DFT results

Mo (Im-3m), Mo migration by the vacancy mechanism, self-diffusion by RPBE on r2SCAN geometries -> activation energy for diffusion including vacancy formation, thermal equilibrium vacancies 3.98 eV
molybdenum monophosphide (MoP) (P6̄m2), vacancy-mediated migration of Ru, substitutional on the P site, paired with a P vacancy, chemical potentials limited by the elemental phases or spontaneous vacancy formation, competing compounds neglected by optB86b-vdW on r2SCAN geometries (remark: the same calculation in r2SCAN missed its lab check; an upper bound; a lower path may be missing; diffusion in real samples may be far faster) -> activation energy for diffusion including vacancy formation in the molybdenum-rich limit 2.86 eV, activation energy for diffusion including vacancy formation in the phosphorus-rich limit 4.23 eV